Simulation summary

| formula | space group | case | theory | remark | result | lab value |
|---|---|---|---|---|---|---|
| Ni5Ge3 | P63/mcm | neutral Ni interstitial, 32-atom cell, Ni-rich | PET-OMat-S (machine-learned potential) | - | formation energy -0.1 eV | - |
| In5Ga3P4As4 | R3m | neutral P vacancy (site 2 of 4), 48-atom cell, from the pure elements | PET-OMat-S (machine-learned potential) | - | formation energy 2.5 eV | - |
| cubic Laves phase YCo2 | - | strontium replacing yttrium, x_Sr = 12.5% | PBEsol+DMFT | - | largest lasting moment of a d shell in the paramagnet 0.382 μB; largest instantaneous moment of a d shell 1.501 μB | - |
| Nb5Pt3O | P63/mcm | neutral O vacancy, 36-atom cell | DFT (LDA) | - | density of states within about 0.4 eV of the Fermi level 0.754 states/eV per atom | - |
| FeCo2InN | P2/m | chromium replacing cobalt, substitution level 1/12 | HSE12 | doubtful: the cells may be in different spin or electronic states, so their differences needn't come from the stated change | net spin moment of the cell 32.31 μB; largest spin moment on one atom 2.974 μB | - |
| Sr2SbSnP | P21/m | (010)-oriented surface, film thickness 4.4 Å | optB88-vdW | - | ionization energy 4.1 eV | - |
| CsReCl6 | R-3 | (11-20) surface, 4.7 Å film | DFT-r2SCAN | - | net magnetic moment 0.2 μB/atom | - |
| α-rhombohedral boron | - | (10-11)-oriented surface, film thickness 12.0 Å | DFT-HSE06 | doubtful: it includes the strain energy of another functional's geometry | surface energy 2.7 J/m2 | - |
| TaAlN2 | P3m1 | - | HSEsol | - | density of states within about 0.2 eV of the Fermi level 0.388 states/eV per atom; mean Fermi velocity 3.611 10⁵ m/s | - |
| LaAu6Si2 | P4/mmm | germanium replacing silicon, substitution level 1/8 | DFT-HSE06 | - | density of states within about 0.4 eV of the Fermi level 0.294 states/eV per atom | - |
| La2Cd2PSbO2 | P4mm | fluorine replacing oxygen, substitution level 1/8 | DFT-r2SCAN | - | substitution energy 0.6 eV | - |
| PrIr2Ge2 | P4/nmm | (100)-oriented surface, film thickness 4.2 Å | PBEsol+SOC | - | largest spin moment on one atom 1.761 μB; largest orbital moment on one atom, in size 1.390 μB | - |
| Ru2B3 | P63/mmc | sulfur replacing boron (6-fold site), substitution level 1/24 | DFT-PBEsol | - | density of states within about 0.4 eV of the Fermi level 0.299 states/eV per atom | - |
| cubic strontium titanate | - | germanium replacing titanium, substitution level 1/8 | DFT-HSE06 | - | calculated widest gap near the Fermi level 3.382 eV; calculated gap between filled and empty levels 3.382 eV | undoped SrTiO3 (perovskite, Pm-3m): band gap 3.3 eV |
| Ca5Ge3 | I4/mcm | neutral vacancy on the calcium sublattice (5-fold site), 32-atom host supercell, Ge-rich regime | DFT-PBEsol | - | formation energy 1.5 eV | - |
| Ag5BiTe6 | C2/m | neutral silver-on-tellurium antisite (site 2 of 2), 36-atom supercell, referenced to the pure elements | PET-OMat-S (machine-learned potential) | - | formation energy 0.7 eV | - |
| pseudobrookite-type magnesium dititanate | - | gallium replacing magnesium, x_Ga = 25% | DFT-HSE06 | - | calculated widest gap near the Fermi level 3.950 eV; calculated gap between filled and empty levels 0.000 eV; net spin moment of the cell 0.991 μB; largest spin moment on one atom 0.169 μB | undoped MgTi2O5 (Cmcm): band gap 3.6 eV (298 K) |
| MgIn8Bi6 | R-3 | antimony replacing bismuth, substitution level 1/12 | DFT-r2SCAN | - | substitution energy -0.2 eV | - |
| Ba3FeBi2O9 | P-3m1 | neutral vacancy on the oxygen sublattice (next to 1 Fe), calculated in a cell of 30 atoms | DFT-PBEsol | - | density of states within about 0.4 eV of the Fermi level 0.185 states/eV per atom; spin polarisation near the Fermi level -33.80 %; net spin moment of the cell 6.056 μB; largest spin moment on one atom 2.498 μB | - |
| Zn6Se5Te | P3m1 | Cl substituting for Se (site 1 of 5), 20% Cl | DFT-r2SCAN | - | lattice constant a 4.063 Å; lattice constant c 20.60 Å; mean distance from the doped site to its 4 nearest neighbours 2.658 Å; change in volume per atom 3.643 % | - |
| 1T-tantalum disulfide | - | nickel replacing tantalum, substitution level 1/9 | r2SCAN+D3(BJ) | - | lattice constant a 3.386 Å; lattice constant c 5.890 Å; mean distance from the doped site to its 6 nearest neighbours 2.433 Å; change in volume per atom 0.785 % | - |
| TlSnCl3 | P-1 | Bi substituting for Sn, 1 in 6 | r2SCAN+rVV10 | - | net spin moment of the cell 0.999 μB; largest spin moment on one atom 0.409 μB | - |
| Fr2PdH6 | Fm-3m | (110)-oriented surface, film thickness 9.6 Å | r2SCAN+rVV10+SOC | doubtful: it includes the strain energy of another functional's geometry | surface energy 0.2 J/m2 | - |
| VNi5 | Cmmm | (100)-oriented surface, film thickness 7.0 Å | DFT-PBEsol | - | surface energy 2.8 J/m2 | - |
| ordered Sn0.25Ge0.75 | R3m | neutral vacancy on the germanium sublattice (site 4 of 6), 32-atom host supercell, Ge-rich regime | DFT-r2SCAN | - | formation energy 2.6 eV | - |
| Ca2MnNi4As3 | P-4m2 | neutral hydrogen in an interstitial position, calculated in a cell of 30 atoms | SOGGA11 | not the ground state | density of states within about 0.4 eV of the Fermi level 0.687 states/eV per atom; spin polarisation near the Fermi level 5.31 %; net spin moment of the cell 10.71 μB; largest spin moment on one atom 3.365 μB | - |
| Mn4AuC2As | P-6m2 | (11-20)-oriented surface, film thickness 4.4 Å | DFT-HSE06 | - | work function 4.5 eV | - |
| barium disilicide | P6/mmm | chromium replacing silicon, substitution level 1/24 | DFT-PBEsol | - | density of states within about 0.4 eV of the Fermi level 0.508 states/eV per atom; spin polarisation near the Fermi level -2.36 %; net spin moment of the cell 3.485 μB; largest spin moment on one atom 3.266 μB | - |
| RhCo2NiAl4 | R-3m | (10-10)-oriented surface, film thickness 3.5 Å | DFT-PBEsol | - | work function 4.4 eV | - |
| CoCuAl | P3m1 | - | DFT-PBEsol | - | elastic constant C13 86.21 GPa; elastic constant C33 288.1 GPa; elastic constant C44 57.88 GPa; largest spin moment on one atom 0.878 μB; Poisson's ratio (Hill average) 0.325 | - |
| RbBe4As3 | P4/mmm | neutral vacancy on the arsenic sublattice (4-fold site), 32-atom supercell, referenced to the pure elements | r2SCAN+D3(BJ)-ATM | - | formation energy 4.0 eV | - |
| AgSbS | Pnma | O substituting for S, 1 in 8 | SCAN+rVV10 | doubtful: it includes the strain energy of another functional's geometry | substitution energy -0.6 eV | - |